Relaxed structures from a DFT study of Pd on Si's site at the 30° Shockley partial in Si (Fd-3m)

They can include metastable forms and reference structures, such as a clean host or a free molecule. Learned potentials proposed many of the starting structures, and made any amorphous part.

The defect in the dipole's cell (PdSi575), relaxed in r2SCAN:
576
Lattice="20.5541 -18.8822 0.9265 19.5229 18.8822 -0.7957 0 0 15.3992" pbc="T T T"
Si 11.992 9.034 -0.314
Si 27.58 9.801 -0.26
Si 25.401 6.658 -0.154
Si 25.371 9.008 -0.174
Si 14.231 9.819 -0.198
Si 14.255 12.189 -0.177
Si 16.551 3.534 -0.074
Si 16.501 5.891 -0.144
Si 23.187 5.877 -0.107
Si 18.728 6.668 -0.113
Si 18.708 9.025 -0.132
Si 20.933 9.804 -0.127
Si 20.94 12.161 -0.102
Si 23.161 12.944 -0.129
Si 16.499 12.958 -0.113
Si 23.194 15.301 -0.066
Si 21.047 2.742 -0.016
Si 23.268 3.527 -0.023
Si 16.556 15.317 -0.042
Si 18.8 16.107 -0.018
Si 12.378 -0.413 0.14
Si 18.916 -0.395 0.09
Si 14.55 0.389 0.071
Si 21.121 0.388 0.076
Si 12.422 -2.782 0.263
Si 25.763 -2.738 0.264
Si 28.089 -6.653 0.409
Si 10.29 -6.041 0.429
Si 10.284 -3.732 0.432
Si 30.321 -5.82 0.512
Si 30.322 -3.424 0.457
Si 8.055 -6.745 0.557
Si 5.879 -2.78 0.67
Si 32.582 -2.667 0.829
Si 5.951 -0.397 0.846
Si 3.787 0.406 0.937
Si 39.548 -0.407 1.063
Si 37.357 0.401 1.113
Si 4.065 2.762 1.157
Si 6.333 3.528 1.24
Si 32.783 -0.303 1.279
Si 33.255 3.62 1.322
Si 6.379 5.894 1.317
Si 33.174 5.955 1.44
Si 31.063 3.016 1.491
Si 8.627 6.65 1.519
Si 28.742 6.666 1.608
Si 28.709 9.019 1.636
Si 10.876 9.848 1.582
Si 9.185 -0.629 1.715
Si 10.949 2.693 1.681
Si 13.136 5.881 1.684
Si 15.356 9.035 1.74
Si 13.173 3.517 1.766
Si 19.847 5.88 1.821
Si 26.533 5.883 1.761
Si 15.367 6.672 1.764
Si 22.066 6.66 1.813
Si 22.041 9.013 1.794
Si 17.59 9.812 1.789
Si 24.259 9.792 1.756
Si 24.257 12.141 1.777
Si 17.606 12.172 1.814
Si 19.837 12.953 1.831
Si 17.682 2.744 1.872
Si 24.422 2.745 1.908
Si 19.901 3.525 1.883
Si 26.664 3.539 1.897
Si 19.886 15.31 1.9
Si 22.112 16.104 1.882
Si 15.596 -0.401 2.045
Si 22.276 -0.396 1.991
Si 28.832 -0.319 1.983
Si 11.244 0.365 2.037
Si 17.801 0.391 2.011
Si 24.485 0.389 1.961
Si 17.96 -16.112 2.08
Si 20.189 -15.319 2.069
Si 20.244 -12.961 2.139
Si 20.181 -3.532 2.117
Si 15.725 -2.755 2.128
Si 22.399 -2.75 2.126
Si 22.474 -12.177 2.161
Si 15.851 -12.143 2.177
Si 15.834 -9.799 2.214
Si 22.491 -9.817 2.193
Si 18.048 -9.019 2.183
Si 24.724 -9.035 2.244
Si 18.02 -6.668 2.175
Si 24.714 -6.671 2.226
Si 13.572 -5.91 2.236
Si 20.237 -5.886 2.169
Si 13.527 -3.556 2.189
Si 26.912 -3.507 2.231
Si 11.394 -9.072 2.334
Si 26.946 -5.876 2.306
Si 9.17 -2.89 2.324
Si 29.135 -2.66 2.317
Si 30.855 0.773 2.277
Si 29.202 -9.848 2.405
Si 11.378 -6.734 2.362
Si 31.447 -6.649 2.467
Si 6.947 -5.969 2.498
Si 6.963 -3.628 2.544
Si 33.692 -5.882 2.659
Si 33.732 -3.51 2.732
Si 7.256 0.362 2.695
Si 36.006 -2.764 2.814
Si 2.715 -0.408 2.855
Si 0.525 0.399 2.906
Si 36.272 -0.409 3.028
Si 34.107 0.406 3.123
Si 7.478 2.704 3.148
Si 34.175 2.782 3.285
Pd 29.762 3.474 3.372
Si 32.035 6.681 3.38
Si 9.748 3.433 3.537
Si 9.754 5.826 3.478
Si 29.861 5.807 3.472
Si 11.992 9.035 3.535
Si 11.989 6.652 3.581
Si 27.592 9.787 3.577
Si 14.318 2.736 3.732
Si 16.495 5.886 3.706
Si 23.189 5.878 3.736
Si 18.722 6.665 3.736
Si 25.403 6.662 3.685
Si 18.707 9.023 3.716
Si 25.374 9.012 3.669
Si 14.229 9.824 3.651
Si 20.932 9.805 3.72
Si 14.248 12.197 3.672
Si 20.946 12.163 3.744
Si 23.169 12.946 3.716
Si 16.492 12.961 3.741
Si 21.032 2.739 3.814
Si 16.544 3.527 3.775
Si 23.245 3.524 3.8
Si 16.542 15.321 3.814
Si 23.215 15.304 3.778
Si 18.784 16.108 3.837
Si 18.953 -0.397 3.927
Si 25.491 -0.426 3.939
Si 21.159 0.386 3.912
Si 27.655 0.373 3.895
Si 27.63 2.731 3.946
Si 21.275 -16.115 3.986
Si 16.87 -15.309 4.032
Si 23.518 -15.323 4.015
Si 19.054 -2.752 4.031
Si 12.225 -0.432 4.046
Si 14.437 0.385 3.951
Si 16.92 -12.954 4.094
Si 23.578 -12.963 4.09
Si 19.14 -12.172 4.073
Si 19.146 -9.816 4.107
Si 14.712 -9.043 4.15
Si 21.37 -9.036 4.115
Si 14.691 -6.691 4.148
Si 21.348 -6.681 4.103
Si 16.901 -5.897 4.101
Si 23.572 -5.905 4.135
Si 23.516 -3.552 4.075
Si 16.846 -3.543 4.052
Si 12.415 -2.779 4.12
Si 25.735 -2.764 4.121
Si 25.82 -12.187 4.159
Si 12.506 -9.859 4.223
Si 25.845 -9.819 4.183
Si 28.085 -9.036 4.302
Si 28.092 -6.655 4.257
Si 10.247 -5.925 4.285
Si 10.226 -3.563 4.295
Si 30.34 -3.442 4.296
Si 8.051 -6.745 4.402
Si 30.328 -5.832 4.355
Si 5.92 -2.799 4.51
Si 6.132 -0.435 4.633
Si 32.615 -2.71 4.658
Si 3.925 0.388 4.74
Si 30.886 0.659 4.75
Si 39.485 -0.405 4.949
Si 32.952 -0.369 5.019
Si 37.291 0.401 5.01
Si 4.085 2.753 4.996
Si 6.348 3.518 5.074
Si 33.016 3.634 5.187
Si 6.388 5.887 5.158
Si 33.135 5.959 5.3
Si 30.784 2.897 5.391
Si 8.633 6.647 5.364
Si 28.738 6.612 5.429
Si 10.875 9.847 5.433
Si 10.924 2.679 5.545
Si 13.128 5.871 5.537
Si 28.705 8.979 5.467
Si 13.159 3.502 5.62
Si 26.507 5.883 5.608
Si 15.361 6.665 5.613
Si 15.354 9.03 5.586
Si 22.04 9.013 5.641
Si 17.589 9.807 5.636
Si 24.257 9.79 5.602
Si 24.252 12.138 5.629
Si 28.964 -0.367 5.723
Si 17.684 2.745 5.717
Si 19.901 3.526 5.728
Si 19.846 5.881 5.667
Si 22.064 6.66 5.657
Si 17.609 12.167 5.659
Si 19.84 12.951 5.676
Si 19.893 15.309 5.74
Si 22.122 16.104 5.721
Si 15.629 -0.403 5.849
Si 17.825 0.391 5.832
Si 24.282 2.728 5.767
Si 26.456 3.537 5.754
Si 17.947 -16.112 5.937
Si 20.179 -15.317 5.924
Si 22.232 -0.412 5.874
Si 24.424 0.377 5.861
Si 20.237 -12.961 5.993
Si 15.825 -12.156 6.032
Si 22.468 -12.175 6.014
Si 22.488 -9.815 6.044
Si 18.036 -9.029 6.036
Si 18.011 -6.677 6.03
Si 20.227 -5.896 6.022
Si 13.531 -3.565 6.037
Si 20.169 -3.543 5.97
Si 15.728 -2.759 5.97
Si 22.383 -2.763 5.981
Si 11.09 0.346 5.986
Si 15.821 -9.809 6.068
Si 24.722 -9.035 6.096
Si 24.714 -6.672 6.076
Si 13.573 -5.92 6.077
Si 26.915 -3.514 6.079
Si 11.387 -9.093 6.154
Si 11.377 -6.752 6.161
Si 26.948 -5.881 6.155
Si 29.153 -2.694 6.152
Si 29.203 -9.851 6.253
Si 31.444 -6.651 6.321
Si 6.94 -5.971 6.347
Si 9.144 -2.879 6.3
Si 6.945 -3.632 6.42
Si 33.688 -5.887 6.518
Si 33.725 -3.516 6.598
Si 7.092 0.39 6.647
Si 35.989 -2.757 6.674
Si 2.776 -0.407 6.651
Si 0.582 0.398 6.713
Si 36.139 -0.391 6.921
Si 9.142 -0.626 6.957
Si 33.927 0.431 7.028
Si 7.452 2.721 7.017
Si 34.092 2.796 7.104
Si 9.748 5.831 7.332
Si 32.022 6.711 7.253
Si 9.735 3.442 7.392
Si 29.805 3.547 7.417
Si 29.82 5.902 7.378
Si 11.986 6.652 7.432
Si 11.993 9.033 7.385
Si 27.581 9.783 7.403
Si 25.388 6.665 7.533
Si 25.366 9.012 7.519
Si 14.233 9.816 7.499
Si 14.257 12.185 7.518
Si 14.331 2.736 7.579
Si 27.626 2.756 7.633
Si 16.551 3.534 7.623
Si 16.499 5.892 7.555
Si 23.173 5.879 7.586
Si 18.726 6.668 7.585
Si 18.707 9.025 7.566
Si 20.932 9.804 7.57
Si 20.939 12.161 7.595
Si 23.16 12.944 7.567
Si 16.5 12.956 7.584
Si 23.194 15.301 7.631
Si 27.831 0.412 7.665
Si 20.993 2.737 7.682
Si 23.19 3.527 7.676
Si 16.557 15.316 7.654
Si 18.8 16.107 7.68
Si 21.288 -16.116 7.825
Si 12.379 -0.415 7.839
Si 18.906 -0.402 7.792
Si 25.621 -0.403 7.756
Si 14.55 0.388 7.77
Si 21.109 0.383 7.779
Si 16.819 -15.314 7.859
Si 23.53 -15.326 7.854
Si 16.905 -12.96 7.944
Si 23.584 -12.966 7.933
Si 19.13 -12.177 7.924
Si 16.836 -3.541 7.905
Si 23.526 -3.541 7.923
Si 19.044 -2.754 7.884
Si 25.826 -12.195 8.003
Si 19.144 -9.819 7.956
Si 25.846 -9.826 8.031
Si 14.704 -9.038 8.004
Si 21.368 -9.036 7.965
Si 14.68 -6.688 8.002
Si 21.352 -6.678 7.953
Si 16.89 -5.895 7.954
Si 23.578 -5.898 7.985
Si 12.421 -2.784 7.961
Si 25.752 -2.752 7.966
Si 12.491 -9.826 8.082
Si 28.088 -6.661 8.109
Si 10.29 -6.047 8.123
Si 10.284 -3.736 8.128
Si 28.085 -9.041 8.151
Si 8.056 -6.758 8.236
Si 30.322 -5.835 8.21
Si 30.327 -3.444 8.156
Si 5.879 -2.78 8.365
Si 32.598 -2.713 8.528
Si 5.952 -0.398 8.543
Si 3.788 0.405 8.634
Si 39.546 -0.407 8.757
Si 37.354 0.399 8.805
Si 4.07 2.761 8.851
Si 6.337 3.527 8.938
Si 32.815 -0.373 8.973
Si 6.38 5.893 9.016
Si 33.103 3.61 9.1
Si 33.132 5.948 9.157
Si 8.629 6.648 9.219
Si 28.695 6.72 9.297
Si 28.686 9.054 9.323
Si 10.877 9.843 9.283
Si 9.186 -0.63 9.412
Si 10.952 2.693 9.381
Si 30.903 2.863 9.35
Si 13.137 5.882 9.385
Si 15.356 9.036 9.441
Si 13.176 3.518 9.467
Si 19.843 5.882 9.521
Si 26.502 5.896 9.452
Si 15.368 6.672 9.465
Si 22.062 6.663 9.512
Si 22.04 9.015 9.493
Si 17.591 9.811 9.488
Si 24.257 9.795 9.453
Si 24.256 12.143 9.474
Si 17.606 12.171 9.513
Si 19.838 12.951 9.53
Si 17.671 2.745 9.578
Si 24.334 2.742 9.589
Si 19.884 3.527 9.595
Si 26.528 3.543 9.551
Si 19.887 15.309 9.598
Si 22.114 16.102 9.581
Si 15.594 -0.401 9.746
Si 22.267 -0.403 9.693
Si 28.821 -0.383 9.665
Si 11.245 0.365 9.735
Si 17.797 0.391 9.714
Si 24.471 0.388 9.664
Si 17.94 -16.113 9.757
Si 20.176 -15.32 9.754
Si 20.24 -12.964 9.836
Si 20.175 -3.537 9.817
Si 15.723 -2.755 9.828
Si 22.392 -2.756 9.827
Si 15.821 -12.158 9.886
Si 22.471 -12.181 9.859
Si 15.822 -9.81 9.917
Si 22.487 -9.821 9.892
Si 18.038 -9.027 9.884
Si 24.72 -9.042 9.944
Si 18.014 -6.675 9.875
Si 24.708 -6.68 9.926
Si 13.57 -5.908 9.936
Si 20.231 -5.892 9.869
Si 13.525 -3.555 9.889
Si 26.899 -3.529 9.931
Si 11.386 -9.067 10.035
Si 26.939 -5.892 10.007
Si 9.171 -2.892 10.02
Si 29.123 -2.707 10.013
Si 30.885 0.605 9.961
Si 29.202 -9.851 10.105
Si 11.375 -6.73 10.062
Si 31.45 -6.656 10.169
Si 6.948 -5.973 10.184
Si 6.964 -3.631 10.235
Si 33.699 -5.901 10.362
Si 33.745 -3.536 10.435
Si 7.256 0.359 10.393
Si 36.013 -2.772 10.514
Si 2.716 -0.41 10.553
Si 0.525 0.397 10.601
Si 36.289 -0.417 10.727
Si 34.125 0.386 10.816
Si 7.478 2.702 10.848
Si 34.205 2.767 10.966
Si 32.031 6.72 11.103
Si 9.748 3.432 11.236
Si 29.789 3.722 11.221
Si 9.754 5.825 11.178
Si 29.791 6.028 11.224
Si 11.993 9.035 11.238
Si 11.989 6.652 11.282
Si 27.58 9.814 11.275
Si 14.318 2.738 11.437
Si 16.496 5.887 11.408
Si 23.183 5.882 11.436
Si 18.724 6.666 11.439
Si 25.394 6.673 11.386
Si 18.708 9.024 11.417
Si 25.369 9.022 11.37
Si 14.23 9.821 11.355
Si 20.934 9.805 11.422
Si 14.25 12.193 11.38
Si 20.947 12.162 11.444
Si 23.171 12.945 11.417
Si 16.495 12.957 11.442
Si 21.025 2.742 11.525
Si 27.656 2.771 11.46
Si 16.543 3.529 11.484
Si 23.233 3.529 11.512
Si 16.547 15.316 11.516
Si 23.216 15.303 11.478
Si 18.789 16.105 11.537
Si 18.954 -0.395 11.629
Si 25.524 -0.398 11.634
Si 21.159 0.389 11.616
Si 27.697 0.403 11.565
Si 21.281 -16.117 11.667
Si 16.888 -15.312 11.717
Si 23.522 -15.324 11.705
Si 19.056 -2.749 11.732
Si 12.224 -0.43 11.746
Si 14.437 0.387 11.653
Si 16.923 -12.956 11.79
Si 23.58 -12.964 11.786
Si 19.142 -12.171 11.771
Si 19.148 -9.815 11.805
Si 21.372 -9.033 11.814
Si 14.694 -6.679 11.848
Si 21.351 -6.676 11.803
Si 16.903 -5.891 11.801
Si 23.576 -5.898 11.835
Si 16.848 -3.539 11.753
Si 23.524 -3.541 11.774
Si 12.414 -2.776 11.82
Si 25.744 -2.745 11.818
Si 25.822 -12.188 11.857
Si 12.511 -9.832 11.929
Si 25.846 -9.82 11.882
Si 14.715 -9.028 11.852
Si 28.085 -9.039 12.002
Si 28.093 -6.658 11.957
Si 10.245 -5.917 11.985
Si 10.225 -3.557 11.995
Si 30.344 -3.448 11.997
Si 8.045 -6.726 12.1
Si 30.331 -5.836 12.055
Si 5.922 -2.805 12.208
Si 6.132 -0.44 12.332
Si 32.629 -2.727 12.355
Si 3.924 0.386 12.439
Si 30.937 0.611 12.413
Si 39.493 -0.409 12.649
Si 32.991 -0.397 12.719
Si 37.302 0.397 12.709
Si 4.081 2.752 12.692
Si 6.345 3.517 12.772
Si 33.149 3.621 12.908
Si 6.387 5.887 12.857
Si 30.95 2.87 13.022
Si 33.151 5.956 12.997
Si 8.632 6.647 13.064
Si 10.874 9.85 13.135
Si 10.921 2.679 13.247
Si 13.127 5.871 13.238
Si 28.7 6.735 13.182
Si 28.69 9.065 13.192
Si 13.156 3.503 13.322
Si 26.508 5.9 13.307
Si 15.361 6.665 13.316
Si 15.355 9.03 13.29
Si 22.042 9.012 13.345
Si 17.59 9.807 13.338
Si 24.259 9.79 13.31
Si 24.252 12.139 13.333
Si 28.994 -0.349 13.413
Si 17.693 2.747 13.425
Si 24.359 2.748 13.443
Si 19.914 3.528 13.443
Si 26.559 3.549 13.394
Si 19.851 5.882 13.371
Si 22.07 6.659 13.364
Si 17.61 12.167 13.362
Si 19.842 12.951 13.377
Si 19.895 15.308 13.442
Si 22.124 16.104 13.422
Si 15.631 -0.399 13.55
Si 17.827 0.394 13.533
Si 17.991 -16.118 13.61
Si 20.208 -15.318 13.608
Si 22.25 -0.399 13.571
Si 24.447 0.394 13.555
Si 20.247 -12.96 13.687
Si 15.837 -12.15 13.729
Si 22.474 -12.172 13.711
Si 22.492 -9.812 13.742
Si 18.044 -9.022 13.735
Si 18.017 -6.67 13.729
Si 20.233 -5.888 13.722
Si 13.534 -3.555 13.737
Si 20.177 -3.534 13.669
Si 15.731 -2.753 13.67
Si 22.393 -2.752 13.68
Si 11.088 0.347 13.687
Si 15.829 -9.803 13.766
Si 24.725 -9.031 13.795
Si 24.717 -6.668 13.774
Si 13.577 -5.907 13.778
Si 26.919 -3.507 13.774
Si 29.154 -2.682 13.845
Si 11.392 -9.067 13.86
Si 11.382 -6.732 13.863
Si 26.951 -5.875 13.852
Si 29.203 -9.85 13.954
Si 31.444 -6.647 14.025
Si 9.143 -2.878 14.002
Si 6.94 -5.971 14.055
Si 6.945 -3.632 14.124
Si 33.687 -5.882 14.225
Si 33.723 -3.508 14.308
Si 7.09 0.389 14.347
Si 35.993 -2.761 14.374
Si 2.777 -0.408 14.352
Si 0.584 0.397 14.415
Si 36.156 -0.398 14.626
Si 9.141 -0.625 14.659
Si 33.952 0.43 14.73
Si 7.446 2.721 14.717
Si 34.244 2.782 14.773
Si 32.044 6.718 14.945
Si 29.878 3.569 15.002
Si 9.746 5.831 15.032
Si 29.84 5.919 15.046
Si 9.73 3.441 15.093
Si 11.984 6.653 15.132
Si 14.331 2.737 15.279
Si 27.703 2.777 15.31
Si 27.859 0.432 15.357
Si 21.289 -16.116 15.528
Si 16.922 -15.312 15.547
Si 25.646 -0.388 15.45
Si 23.53 -15.326 15.555
Si 16.931 -12.954 15.635
Si 23.585 -12.965 15.632
Si 19.148 -12.168 15.62
Si 16.842 -3.535 15.604
Si 23.537 -3.53 15.621
Si 19.05 -2.748 15.582
Si 25.827 -12.193 15.702
Si 19.154 -9.811 15.654
Si 25.848 -9.822 15.73
Si 14.714 -9.029 15.701
Si 21.377 -9.028 15.664
Si 14.686 -6.681 15.7
Si 21.36 -6.67 15.652
Si 16.896 -5.889 15.652
Si 23.586 -5.888 15.684
Si 12.502 -9.819 15.778
Si 28.085 -9.036 15.851
